First-principles data

| Compound | Space group | Case | Theory | Remark | Result |
|---|---|---|---|---|---|
| H-terminated Ge(100)-(2×1), one H per surface dimer atom | - | inhibitor layer of (dimethylamino)trimethylsilane (bound by SiMe3(NMe2) + H* → SiC3H9* + C2H7N), 0.8 molecules per nm² in a 1.28 nm² surface cell | r2SCAN+rVV10 | this layer may not form | absolute energy of the slab's highest occupied level (vs. vacuum) -4.60 eV; E_LUMO of the slab relative to E_vac -3.22 eV |
| gas-phase dissociation Mo(NtBu)(OH) → Mo(NtBu) + OH | - | - | ωB97M-V//ωB97X-D3(BJ) | not checked against measurements; a ground state's spin is unsure | energy required to break the bond at T = 0 K 5.02 eV |
| beta-trisilicon tetranitride | P63/m, No. 176 | oxygen at an interstitial site (O_i) | DD-RSH-CAM | - | nearest-neighbor O-N distance (charge state +2) 1.39 Å; nearest-neighbor O-N distance (charge state +1) 1.28 Å; nearest-neighbor O-N distance (charge state 0) 1.47 Å; nearest-neighbor O-Si distance (charge state -1) 1.75 Å; nearest-neighbor O-Si distance (charge state -2) 1.72 Å |
| antipolar Pbca-ZrO2 with 6.25% of the host cations replaced by barium and 3.12% of the oxygen sites left vacant to compensate | - | 0 GPa, Zr30Ba2O62 quasirandom supercell, single configuration | r2SCAN+rVV10 | - | ECN(Ba) 7.1; d_mean(Ba), bond length 2.637 Å; ECN(Zr) 6.5; d_mean(Zr), bond length 2.141 Å; ECN(O) 3.2; d_mean(O), bond length 2.141 Å |
| aqueous conversion of [Hf(C2H3O2)(OH)3(H2O)2] (distorted octahedral, singlet, ligand bound by 1 carboxyl O) to [Hf(C2H3O2)(OH)3(H2O)] (octahedral, singlet, ligand bound by 2 carboxyl O) | - | balanced by liquid water; ligand, in any protonation state: acetate | LC-ωPBE-D3(BJ)/SMD//B3LYP-D4 with no outer waters | not checked against measurements | standard free energy change ΔG° at 25 °C 0.8 kJ/mol |
| the reaction AlHF2* → AlF2* + H* on Ru(0001) | - | - | harmonic transition-state theory on r2SCAN+rVV10//rev-vdW-DF2 | the same calculation in rev-vdW-DF2 missed its lab check on barriers | log10 of the rate constant of the forward reaction in s⁻¹ at 200 °C 13.0; log10 of the rate constant of the forward reaction in s⁻¹ at 300 °C 13.1; log10 of the rate constant of the forward reaction in s⁻¹ at 400 °C 13.1; base-10 logarithm of the per-site reverse rate constant in s⁻¹ at 300 °C and unit coverages 13.1; log10 of the reactive sticking probability at 300 °C 0.0 |
| the gas-phase ion-pair formation e⁻ + LaCl2(NMe2) → LaCl2⁺ + NMe2⁻ + e⁻ | - | - | PBE0-D3(BJ)//ωB97X-D3(BJ) | not checked against measurements | 0 K thermochemical limit for the reaction 9.14 eV |
| gaseous PH2(SiH3) | - | name: (silyl)phosphine | ωB97M-V//ωB97X-D3(BJ) | not checked against measurements; the ion is at best metastable | adiabatic electron affinity (AEA) -0.62 eV; VDE (anion) 0.62 eV |
| the reaction CH3CHO* → CH3CO* + H* on Al/Co-terminated CoAl(110) | - | - | r2SCAN+rVV10//rev-vdW-DF2 | the same calculation in rev-vdW-DF2 missed its lab check; the slab's lower magnetic state isn't used | barrier height from the adsorbed reactant to the transition state 0.02 eV; E_a,app (from the gas-phase reactant) -1.85 eV |
| rutile TiO2 with 2 Al for Ti and 1 O vacancy in 8 formula units | - | lowest arrangement found, (110) film at +1% biaxial strain, space group Cm | r2SCAN+rVV10 | not checked against measurements | strain energy relative to the unstrained cell 9.9 meV per formula unit; mean in-plane stress σ_∥ (tension positive) 5.1 GPa |
| the gas-phase reaction AsH2(OEt) → AsH2(OH) + C2H4 | - | - | ωB97M-V//PBE0-D3(BJ) | not checked against measurements | ΔH‡ (298 K), one step 263.8 kJ/mol; Gibbs free energy of activation at 298 K and 1 bar (one step) 259 kJ/mol; Gibbs free energy of activation at 500 K and 1 bar (one step) 256 kJ/mol; Gibbs free energy of activation at 700 K and 1 bar (one step) 253 kJ/mol |
| single tungsten vacancy in a freestanding 2H-WS2 monolayer at a biaxial tensile strain of 2% | - | - | HSE | such values missed their lab check | ε(+/0) − E_v -0.24 eV; E_c − ε(+/0) 2.12 eV; vacuum-referenced (+1/0) charge transition level -6.27 eV; ε(0/-) − E_v 1.06 eV; E_c − ε(0/-) 0.82 eV; vacuum-referenced (0/-1) charge transition level -4.97 eV |
| atomic Cl adsorbed on Si(111), with one OH on each top Si atom | - | coverage 0.87 per nm² | r2SCAN+rVV10 | a self-trapped state could be lower; the gap nearly closes, so it's sensitive to the cell and method; an idealized termination | adsorbate-induced shift of the vacuum level 1.56 eV; adsorbate spin magnetic moment from Hirshfeld partitioning (absolute value) 0.00 Bohr magnetons |
| gallium monophosphide (GaP) | F-43m, No. 216 | P vacancy at the (111) intrinsic stacking fault, q = +1, with respect to the same defect in the bulk on the polar fault's low-energy side | r2SCAN (VASP) | not checked against measurements; a lower structure may be missing; uncertain by about 0.005 eV from the potential step across the fault | site energy at 0.4 Å from the fault center toward the anion face (hexagonal stacking) -0.077 eV; site energy at 2.8 Å from the fault center toward the cation face (hexagonal stacking) -0.006 eV; site energy at 3.6 Å from the fault center toward the anion face (cubic stacking) -0.043 eV; relative energy of the site with local cubic stacking 5.9 Å from the fault midplane on the cation-face side 0.002 eV; site energy at 9.9 Å from the fault center toward the anion face (cubic stacking) 0.000 eV |
| scission of surface-bound CCHCHC into surface-bound CHCHC and a carbon adatom on Ir(111) | - | - | RPBE//rev-vdW-DF2 | - | barrier height from the adsorbed reactant to the transition state 1.69 eV |
| hydroxylated monoclinic HfO2(001), with 7.6 bridging OH per nm² | - | C atom (in C9H24HfN3; bonded to 3 H and C; one of 3 alike) of the adsorbed product of the step O-H* + Hf(NEtMe)4 → O-Hf(NEtMe)3* + HNEtMe, coverage 0.95 per nm² | PBEsol ΔSCF on r2SCAN+rVV10 geometries | not checked against measurements; the product may have lower forms | C 1s binding energy shift relative to C bonded to 3 H and one C in gas-phase Hf(NEtMe)4 -0.44 eV |
| amorphous In-Zn oxide (In:Zn = 1:2) | - | O atom (neighbours Zn at 1.91 Å (which has 3 O), Zn at 1.92 Å (4 O), Zn at 2.05 Å (4 O), In at 2.13 Å (6 O); 2.56 Å from the defect) at an O vacancy holding one H (charge +1; as H on metal; the missing O was bonded to 2 In and 2 Zn; nearest metals Zn at 1.9 Å, In at 2.1 Å, In at 2.3 Å, Zn at 2.9 Å and Zn at 3.5 Å) | r²SCAN | such values missed their lab check; a learned potential made the glass; the sign means little, as η is near 1 | ¹⁷O NMR quadrupolar coupling parameter C_Q -2.12 MHz; EFG tensor asymmetry 0.89 |
| clean (111) surface of Cu | - | reaction EtSH → SEt* + H* (dissociative adsorption), slab model with a 0.88 nm² lateral cell | RPBE//r2SCAN+rVV10 | r2SCAN+rVV10 missed its lab check on barriers | E_a from the adsorbed state 0.58 eV; E_TS relative to separated reactants 0.64 eV; reverse activation barrier E_a(rev) 0.85 eV; ΔE‡_overall, largest rise from any state to a subsequent one 0.64 eV |
| zinc blende gallium monoarsenide | - | copper–oxygen complex (Cu_Ga–O_As), lowest-energy configuration for each charge state | HSE | - | (0/-1) charge transition level above the VBM at -1.5% hydrostatic volume change 0.201 eV; (0/-1) charge transition level above the VBM at +1.5% hydrostatic volume change 0.208 eV; thermodynamic transition level 0/-1 above the valence band edge for -2% biaxial strain on (001), in the most stable defect orientation 0.193 eV; thermodynamic transition level 0/-1 above the valence band edge for +2% biaxial strain on (001), in the most stable defect orientation 0.137 eV; ε(0/-1) − E_VBM for the lowest-energy orientation under [110] uniaxial stress at -1% strain 0.195 eV; ε(0/-1) − E_VBM for the lowest-energy orientation under [110] uniaxial stress at +1% strain 0.189 eV |
| BH3 adsorbed at the bare (110) facet of NiAl | - | molecular adsorption, coverage 1.08 nm⁻² | vdW-DF2 | - | shortest B_ads–Ni_surf bond distance 2.25 Å |
| a free-standing (100) film of 8 cation layers cut from anatase (I41/amd) TiO2 | - | 2×1 cell, with 7 HF taken up on each face per 72 Å² cell | one-shot HSE06 on r2SCAN+rVV10 orbitals and geometries | not checked against measurements | γ_surf (mean of both faces, relative to the crystal and free HF at 0 K) -0.88 J/m^2; total-energy change on adsorption per HF added to the pristine slab (negative if stabilizing) -1.003 eV |
| a-InGaZnO4 | - | O atom (bonded to 1 Ga and 3 Zn; 3.76 Å from the defect) at an O vacancy (charge 0; the missing O was bonded to 1 In, 1 Ga and 2 Zn; nearest metals Ga at 1.5 Å, Zn at 1.7 Å, In at 2.3 Å, Zn at 2.6 Å and Zn at 3.3 Å) | HSE06 on r2SCAN geometries | such values missed their lab check; a learned potential made the glass | ¹⁷O NMR quadrupolar coupling parameter C_Q 2.40 MHz |
| HF + SiF(GeH3)3 → SiF2(GeH3)2 + GeH4 (in water) | - | 1 M in pure H2O, no dissociation, no explicit solvent waters | DLPNO-CCSD(T)/CBS//B3LYP-D4 plus ωB97M-V/SMD solvation | checked against only a few measurements; the continuum hydrates HF too weakly | free-energy change ΔG from reactants to products at 25 °C -111.4 kJ/mol |
| amorphous Ta2O5 with 4.7 OH per nm² | - | MoO2Cl2 adsorbed on a full inhibitor layer of ethanol (bound by EtOH + OH* → C2H5O* + H2O; 4.7 per nm²), less one molecule per cell,, 1.27 nm² cell, gas at 10 Pa | transition-state theory on r2SCAN+rVV10 | not checked against measurements; one patch of a glass that a learned potential made; the slab has a lower form; with estimated vibrations | log10(equilibrium coverage) of the molecularly adsorbed species at 400 °C, as a fraction of sites and with reactions neglected -5.7 |
| A15 Mo3Ge | Pm-3n | (001) top surface, current along [100], single crystal with fully diffuse surfaces | r2SCAN + a Boltzmann size-effect model | not checked against measurements; its bulk resistivity comes from a calculation that missed its lab check | line resistivity at 295 K (5 nm CD, aspect ratio 1) 34.9 micro-ohm cm; line resistivity at 295 K (10 nm CD, aspect ratio 1) 24.6 micro-ohm cm; line resistivity at 295 K (20 nm CD, aspect ratio 1) 19.6 micro-ohm cm |
| the gas-phase ion-pair formation e⁻ + RhCp(CO) → Rh(CO)⁺ + Cp⁻ + e⁻ | - | - | CCSD(T)//ωB97X-D3(BJ) | not checked against measurements; some of this molecule's thresholds have a large triples correction; a ground state's spin is unsure | 0 K thermochemical limit for the reaction 9.27 eV |
| the gas-phase reaction Mg(CF3)2 → Mg(CF3) + CF3 | - | - | a collision-limit estimate on r2SCAN-D4//PBE0-D3(BJ) | not checked against measurements | log10(k∞,max/s⁻¹) at 200 °C -7.6; log10(k∞,max/s⁻¹) at 300 °C -3.0; log10(k∞,max/s⁻¹) at 400 °C 0.2 |
| Cl⁻ + IrCl2 dissociation channel of isolated IrCl3⁻ | - | - | ωB97M-V//ωB97X-D3(BJ) | not checked against measurements; a ground state's spin is unsure | energy of dissociation at 0 K 2.31 eV |
| a free-standing (210) film of 19 cation layers cut from rock salt (Fm-3m) MgO | - | bare | r2SCAN+rVV10 | not checked against measurements | effective coordination number (ECoN) of cation layer 1, counted from the surface (average of the two surfaces) 3.9; effective coordination number (ECoN) of cation layer 2, counted from the surface (average of the two surfaces) 4.9; effective coordination number (ECoN) of cation layer 3, counted from the surface (average of the two surfaces) 5.8; effective coordination number (ECoN) of cation layer 4, counted from the surface (average of the two surfaces) 6.0; effective coordination number (ECoN) of cation layer 5, counted from the surface (average of the two surfaces) 6.0; effective coordination number (ECoN) of cation layer 6, counted from the surface (average of the two surfaces) 6.0 |
| TiO2:La,F (rutile, 2 La_Ti + 2 F_O in 8 f.u.) | - | space group P1, fully optimized lattice, most stable atomic arrangement found | r2SCAN+rVV10 | not checked against measurements; the rutile cell is partly reconstructed | average bond length at the Ti sites 1.922 Å; shortest Ti bond length 1.762 Å; effective co-ordination number of titanium 5.2; largest deviation of Ti from its ideal lattice site 0.80 Å; average bond length at the La sites 2.366 Å; shortest La bond length 2.287 Å |
| gaseous GaH(NH2)2⁻ | - | doublet, anion of: diamidohydridogallium | ωB97X-D3(BJ) | the ion is at best metastable | gallium–hydrogen distance (centre to ligand) 1.620 Å; gallium–nitrogen distance (centre to ligand) 1.932 Å; H-Ga-N bond angle (min.) 110 °; maximum H–Ga–N valence angle 114 °; N-Ga-N bond angle 107 ° |
| polar orthorhombic (Pca21) Hf0.5Zr0.5O2 with Sc on 6.25% of the cation sites and compensating vacancies on 1.56% of the O sites | - | (001)-oriented film at 0% epitaxial strain, biaxial, one Hf15Zr15Sc2O63 special quasirandom structure, uniform switching through the t-phase | LDA | the same calculation in r2SCAN+rVV10 missed its lab check; real films switch at far lower fields | ideal coercive field from the steepest point of the switching energy profile, forward 11.0 MV/cm; backward-switching intrinsic E_c, from the steepest gradient of the energy–polarization path 10.6 MV/cm |